At the DFT (r2SCAN) level, trigonal LaLuSc₂O₆ (space group #164) ((0001) in-plane biaxial strain of -0.5%) shows a cell length a of 3.622 angstrom, a c-axis lattice parameter of 12.39 angstrom, a density ρ of 5.897 g cm⁻³, an average nearest-neighbor distance of 2.115 angstrom, a min. Sc–1NN distance of 2.036 angstrom and a maximum first-shell bond length around scandium of 2.091 angstrom.
According to DFT (r2SCAN), trigonal Ge₅Si (space group #164) ((0001) in-plane biaxial strain of -3%) has a cell length a of 3.844 angstrom, a c-axis lattice parameter of 19.81 angstrom, a density ρ of 5.125 g cm⁻³, an average nearest-neighbor distance of 2.383 angstrom, a min. Si–1NN distance of 2.367 angstrom and a maximum first-shell bond length around silicon of 2.398 angstrom.
According to DFT-PBE, fcc Fe (space group Fm-3m) (remark: not the ground state) has a cell length a of 3.479 angstrom and a mean Fe-site bond distance (CN = 12) of 2.460 angstrom. Experimentally, it has a = 3.65 Å (γ, fcc, high-temperature phase).
According to DFT-PBEsol, cubic WCO₄ (space group #216) (pressure: 1.5 GPa) has a cell length a of 7.484 angstrom, a density ρ of 4.118 g cm⁻³, an average nearest-neighbor distance of 1.455 angstrom and a mean C-site bond distance (CN = 4) of 1.372 angstrom.
According to DFT-PBEsol, face-centered cubic Au has a cell length a of 4.081 angstrom, a density ρ of 19.25 g cm⁻³ and an average nearest-neighbor distance of 2.886 angstrom. Experimentally, it has a = 4.07 Å (face-centered cubic, 293 K, printed as angstrom, possibly old kX scale) and a density of 19.3 g/cm³ (fc cubic, 293 K).
According to DFT-PBEsol, rhombohedral YInGa₂N₄ (space group #160) has a cell length a of 3.210 angstrom, a c-axis lattice parameter of 30.79 angstrom, a density ρ of 7.239 g cm⁻³ and an average nearest-neighbor distance of 2.230 angstrom.
According to DFT-PBE, monoclinic Be₃Zn₃S₄Se₂ (space group #8) (+1% [001] uniaxial strain) has a cell length a of 6.454 angstrom, a unit-cell parameter b of 11.13 angstrom, a c-axis lattice parameter of 6.518 angstrom, a density ρ of 3.841 g cm⁻³, an average nearest-neighbor distance of 2.194 angstrom and a min. S–1NN distance of 2.099 angstrom.
According to rev-vdW-DF2, rhombohedral Mn₂P₂S₃Se₃ (space group #146) ((0001) in-plane biaxial strain of +3%) has a cell length a of 6.361 angstrom, a c-axis lattice parameter of 19.09 angstrom, a density ρ of 3.761 g cm⁻³, an average nearest-neighbor distance of 2.244 angstrom, a min. P–1NN distance of 2.070 angstrom and a maximum first-shell bond length around phosphorus of 2.233 angstrom.
At the DFT (r2SCAN) level, orthorhombic Ge₂ZrHfO₆ (space group #25) shows a cell length a of 4.015 angstrom, a unit-cell parameter b of 8.035 angstrom, a c-axis lattice parameter of 4.275 angstrom, a density ρ of 6.151 g cm⁻³ and an average nearest-neighbor distance of 2.045 angstrom.
According to DFT-PBEsol, NaAgH2O2 (space group Pma2) (-1.2% biaxial strain in the (010) plane) has a cell length a of 6.163 angstrom, a unit-cell parameter b of 6.734 angstrom, a c-axis lattice parameter of 2.902 angstrom, a density ρ of 4.547 g cm⁻³, an average nearest-neighbor distance of 1.404 angstrom and a min. O–1NN distance of 0.985 angstrom.
At the DFT-PBE level, tetragonal ordered HgSe₀.₅Te₀.₅ (space group #115) (-1.5% [001] uniaxial strain) shows a cell length a of 4.603 angstrom, a c-axis lattice parameter of 6.341 angstrom, a density ρ of 7.511 g cm⁻³, an average nearest-neighbor distance of 2.770 angstrom, a min. Hg–1NN distance of 2.744 angstrom and a maximum first-shell bond length around mercury of 2.847 angstrom.
According to DFT-PBEsol, rhombohedral Pt₃NiAl₄ (space group #146) (+1% [11̄00] uniaxial strain) has a cell length a of 6.852 angstrom, a c-axis lattice parameter of 8.288 angstrom, a density ρ of 11.19 g cm⁻³, an average nearest-neighbor distance of 2.510 angstrom, a min. Pt–1NN distance of 2.506 angstrom and a maximum first-shell bond length around platinum of 3.049 angstrom.
According to DFT-PBE, NbWS4 (space group P21/c) (at 5 GPa) has a cell length a of 5.948 angstrom, a unit-cell parameter b of 5.941 angstrom, a c-axis lattice parameter of 5.922 angstrom, a density ρ of 6.430 g cm⁻³, an average nearest-neighbor distance of 2.393 angstrom and a mean Nb-site bond distance (CN = 6) of 2.474 angstrom.
At the DFT-PBE level, NaLaW2O8 (space group I-4) (+3% uniaxial strain along [001]) shows a cell length a of 5.384 angstrom, a c-axis lattice parameter of 12.09 angstrom, a density ρ of 6.233 g cm⁻³, an average nearest-neighbor distance of 1.934 angstrom, a min. Na–1NN distance of 2.611 angstrom and a maximum first-shell bond length around sodium of 2.614 angstrom.
According to DFT-PBE, monoclinic AuSbS₂ (space group #12) (pressure: 2 GPa) has a cell length a of 6.955 angstrom, a unit-cell parameter b of 3.854 angstrom, a c-axis lattice parameter of 7.348 angstrom, a density ρ of 7.534 g cm⁻³, an average nearest-neighbor distance of 2.619 angstrom and a min. S–1NN distance of 2.566 angstrom.
At the DFT-PBE level, tetragonal ordered Mg₀.₅Zn₀.₅F₂ (space group #113) ((001) in-plane biaxial strain of +1%) shows a cell length a of 4.794 angstrom, a c-axis lattice parameter of 6.221 angstrom, a density ρ of 3.849 g cm⁻³, an average nearest-neighbor distance of 2.030 angstrom, a min. Mg–1NN distance of 2.022 angstrom and a maximum first-shell bond length around magnesium of 2.046 angstrom.
According to DFT-PBE, tetragonal RuCoNiSi₆ (space group #107) has a cell length a of 3.818 angstrom, a c-axis lattice parameter of 16.95 angstrom, a density ρ of 5.202 g cm⁻³ and an average nearest-neighbor distance of 2.343 angstrom.
At the DFT-PBEsol level, trigonal Cd₃STe₂ (space group #164) shows a cell length a of 4.082 angstrom, a c-axis lattice parameter of 10.20 angstrom, a density ρ of 7.044 g cm⁻³ and an average nearest-neighbor distance of 2.871 angstrom.
According to DFT-PBE, trigonal Mg₅ZnO₆ (space group #157) has a cell length a of 5.719 angstrom, a c-axis lattice parameter of 5.165 angstrom, a density ρ of 3.211 g cm⁻³, an average nearest-neighbor distance of 1.988 angstrom, a min. Mg–1NN distance of 1.983 angstrom and a maximum first-shell bond length around magnesium of 2.003 angstrom.
According to DFT-PBE, monoclinic ZrCS (space group #12) has a cell length a of 8.024 angstrom, a unit-cell parameter b of 3.580 angstrom, a c-axis lattice parameter of 6.753 angstrom, a density ρ of 4.946 g cm⁻³, an average nearest-neighbor distance of 1.919 angstrom and a β (conventional cell) of 110.5 °.
At the DFT-PBE level, monoclinic FeCo₂Te₄ (space group #12) shows a cell length a of 12.53 angstrom, a unit-cell parameter b of 3.865 angstrom, a c-axis lattice parameter of 6.663 angstrom, a density ρ of 8.175 g cm⁻³, an average nearest-neighbor distance of 2.565 angstrom and a β (conventional cell) of 120.5 °.
According to DFT-PBEsol, Ge3Si5 (space group Amm2) has a cell length a of 3.903 angstrom, a unit-cell parameter b of 7.798 angstrom, a c-axis lattice parameter of 11.02 angstrom, a density ρ of 3.550 g cm⁻³, an average nearest-neighbor distance of 2.372 angstrom and a min. Ge–1NN distance of 2.388 angstrom.
At the DFT-PBEsol level, rhombohedral NaMoO₂ (space group #166) ((0001) in-plane biaxial strain of +2.4%) shows a cell length a of 2.894 angstrom, a c-axis lattice parameter of 17.48 angstrom, a density ρ of 5.930 g cm⁻³, an average nearest-neighbor distance of 2.177 angstrom, a min. O–1NN distance of 2.135 angstrom and a maximum first-shell bond length around oxygen of 2.302 angstrom. Experiment gives unstrained NaMoO2 (α-NaFeO2 type, R-3m) a = 2.92, c = 17.12 Å.
According to DFT-PBE, hexagonal Si₂GeC (space group #186) has a cell length a of 3.477 angstrom, a c-axis lattice parameter of 11.92 angstrom, a density ρ of 3.748 g cm⁻³, an average nearest-neighbor distance of 2.055 angstrom, a min. Ge–1NN distance of 2.293 angstrom and a maximum first-shell bond length around germanium of 2.400 angstrom.
According to DFT (r2SCAN), tetragonal Al₃As₂Sb (space group #119) (Imm2 ordering) has a cell length a of 4.134 angstrom, a c-axis lattice parameter of 17.53 angstrom, a density ρ of 3.908 g cm⁻³ and an average nearest-neighbor distance of 2.509 angstrom.
According to DFT-PBEsol, InGaAl2O6 (space group Cm) (+3% biaxial strain in the (010) plane) has a cell length a of 12.71 angstrom, a unit-cell parameter b of 3.027 angstrom, a c-axis lattice parameter of 6.033 angstrom, a density ρ of 4.910 g cm⁻³, an average nearest-neighbor distance of 1.873 angstrom and a min. Ga–1NN distance of 1.836 angstrom.
According to PBE+U, orthorhombic Lu₂Eu₂Ni₂C₅ (space group #25) has a cell length a of 3.573 angstrom, a unit-cell parameter b of 12.61 angstrom and a c-axis lattice parameter of 3.707 angstrom.
According to DFT-PBEsol, tetragonal Li₂Fe₂PAs (space group #99) (-2.25% [001] uniaxial strain) has a cell length a of 3.720 angstrom, a c-axis lattice parameter of 5.847 angstrom, a density ρ of 4.749 g cm⁻³, an average nearest-neighbor distance of 2.345 angstrom, a min. P–1NN distance of 2.193 angstrom and a maximum first-shell bond length around phosphorus of 2.193 angstrom.
According to DFT-PBE, NaLiSb2F12 (space group R-3m) (-0.8% biaxial strain in the (10-10) plane) has a cell length a of 5.781 angstrom, a c-axis lattice parameter of 28.73 angstrom, a density ρ of 3.030 g cm⁻³, an average nearest-neighbor distance of 1.948 angstrom, a min. Na–1NN distance of 2.280 angstrom and a maximum first-shell bond length around sodium of 2.285 angstrom.
At the DFT-PBEsol level, Sc2InAlN4 (space group Pmmm) (at 15 GPa) shows a cell length a of 3.039 angstrom, a unit-cell parameter b of 4.363 angstrom, a c-axis lattice parameter of 6.150 angstrom, a density ρ of 5.860 g cm⁻³, an average nearest-neighbor distance of 2.109 angstrom and a min. Sc–1NN distance of 2.132 angstrom.
At the DFT-PBEsol level, In3GaSb4 (space group P3m1) (+4.5% biaxial strain in the (0001) plane) shows a cell length a of 4.730 angstrom, a c-axis lattice parameter of 14.61 angstrom, a density ρ of 5.284 g cm⁻³, an average nearest-neighbor distance of 2.801 angstrom, a min. In–1NN distance of 2.839 angstrom and a maximum first-shell bond length around indium of 2.872 angstrom.
At the DFT-PBEsol level, orthorhombic KLaZr₂O₆ (space group #38) shows a cell length a of 8.306 angstrom, a unit-cell parameter b of 5.790 angstrom, a c-axis lattice parameter of 5.836 angstrom, a density ρ of 5.401 g cm⁻³ and an average nearest-neighbor distance of 2.180 angstrom.